Computed values

- hydroxylated monoclinic HfO2(001), with 7.6 bridging OH per nm², then modified (added HF: 5.7 per nm²), recoil ejection of HfF from the surface, kick along the outward normal to the group HfF as a whole, which has 5 Hf-O and 1 Hf-F bonds to the surface and whose Hf lies 1.93 Å below the highest atom, 1.06 nm² cell at 0 K: RPBE on r²SCAN geometries (remark: not checked against measurements) frozen-atom removal energy (to take neutral HfF far away with every atom frozen) 18.09 eV
- initially bare α-Al2O3(0001), then modified (O replaced by 2 Cl: 2.9 per nm²), recoil ejection of AlCl from the surface, kick along the outward normal to the group fragment of 1 Al and 1 Cl as a whole, which has 2 Al-O and 2 Al-Cl bonds to the surface and whose Al lies 1.64 Å below the highest atom, 1.37 nm² cell at 0 K: r2SCAN (remark: not checked against measurements) frozen-atom removal energy (to take neutral fragment of 1 Al and 1 Cl far away with every atom frozen) 10.10 eV
- F-substituted monolayer MoS2 (2.9 F per nm² on S sites), recoil ejection of Mo from the surface, kick along the outward normal to the Mo atom, which has 3 Mo-S and 3 Mo-F bonds to the surface and lies 1.51 Å below the highest atom, 1.40 nm² cell at 0 K: RPBE on r²SCAN geometries (remark: not checked against measurements) frozen-atom removal energy (to take neutral Mo far away with every atom frozen) 8.42 eV
- alpha-cristobalite SiO2 (101) (fluorine coverage: 4.9 atoms/nm²), recoil ejection of SiF from the surface, kick 50° from the outward normal at a random open azimuth to the group SiF as a whole, which has 3 Si-O bonds to the surface and whose Si lies 1.45 Å below the highest atom, 1.63 nm² cell at 0 K: r2SCAN (remark: not checked against measurements) frozen-atom removal energy (to take neutral SiF far away with every atom frozen) 16.16 eV
- H-terminated Si(110) with an additional 1.6 H per nm², recoil ejection of H from the surface, kick along the outward normal to the H atom, which has 1 H-Si bond to the surface and is outermost, 1.25 nm² cell at 0 K: RPBE on r²SCAN geometries (remark: the same calculation in r2SCAN missed its lab check on differences between elements' cohesive energies) frozen-atom removal energy (to take neutral H far away with every atom frozen) 3.50 eV
- amorphous InGaZnO4 with 2 Cl substituted for each O at 0.9 per nm², from the bare surface, recoil ejection of ZnCl from the surface, kick along the outward normal to the group ZnCl as a whole with ligands that it shared with its neighbours, which has 2 Zn-O, 1 Zn-Cl and 1 Cl-Zn bonds to the surface and whose Zn lies 1.37 Å below the highest atom, 1.16 nm² cell at 0 K: RPBE on r²SCAN geometries (remark: not checked against measurements; a learned potential made the glass) frozen-atom removal energy (to take neutral ZnCl far away with every atom frozen) 4.95 eV
- Si0.5Ge0.5(100), with OH on each dimer's Si and H on its Ge, on alternate sides of the row, recoil ejection of GeH from the surface, kick along the outward normal to the group GeH as a whole, which has 3 Ge-Si bonds to the surface and whose Ge lies 2.14 Å below the highest atom, 1.22 nm² cell at 0 K: r²SCAN+rVV10 on r²SCAN geometries (remark: not checked against measurements) frozen-atom removal energy (to take neutral GeH far away with every atom frozen) 6.46 eV
- initially bare Cu(111), then modified (added F: 6.1 per nm²), recoil ejection of Cu from the surface, kick along the outward normal to the Cu atom, which has 9 Cu-Cu and 1 Cu-F bonds to the surface and lies 1.44 Å below the highest atom, 0.66 nm² cell at 0 K: PBEsol on r²SCAN geometries (remark: the same calculation in r2SCAN missed its lab check on differences between elements' cohesive energies) frozen-atom removal energy (to take neutral Cu far away with every atom frozen) 4.75 eV
- initially bare W(110), then modified (added F: 21.2 per nm²), recoil ejection of F from the surface, kick along the outward normal to the F atom, which has 1 F-W bond to the surface and is outermost, 0.85 nm² cell at 0 K: r2SCAN (remark: this method missed its lab check on differences between elements' cohesive energies) frozen-atom removal energy (to take neutral F far away with every atom frozen) 6.38 eV
- TiN(100) in which 11.2 N per nm² have been replaced by O, from an initially bare slab, recoil ejection of O from the surface, kick along the outward normal to the O atom, which has 4 O-Ti bonds to the surface and is outermost, 0.71 nm² cell at 0 K: r2SCAN (remark: not checked against measurements) frozen-atom removal energy (to take neutral O far away with every atom frozen) 8.81 eV
- Cl-modified Ge(100) (3.1 Cl atoms/nm² added to the clean p(2×2) buckled-dimer surface), recoil ejection of Cl from the surface, kick along the outward normal to the Cl atom, which has 1 Cl-Ge bond to the surface and is outermost, 1.28 nm² cell at 0 K: r2SCAN (remark: this method missed its lab check on differences between elements' cohesive energies) frozen-atom removal energy (to take neutral Cl far away with every atom frozen) 3.57 eV
- initially bare Al(111), then modified (added F: 4.8 per nm²), recoil ejection of AlF from the surface, kick along the outward normal to the group AlF as a whole, which has 3 Al-F bonds to the surface and whose Al lies 1.63 Å below the highest atom, 0.83 nm² cell at 0 K: RPBE on r²SCAN geometries (remark: the same calculation in r2SCAN missed its lab check on differences between elements' cohesive energies) frozen-atom removal energy (to take neutral AlF far away with every atom frozen) 5.45 eV